We ran DFT-PBEsol on LiCuO₂ (C2/m, no. 12) (at 10 GPa) and found that its softest optical mode frequency at q = 0 (negative if unstable) is 212.0 cm^-1. When Zr₃Si₃N₈ (R3, no. 146) is calculated with DFT-PBEsol, the conduction-band effective mass is 1.06 m0.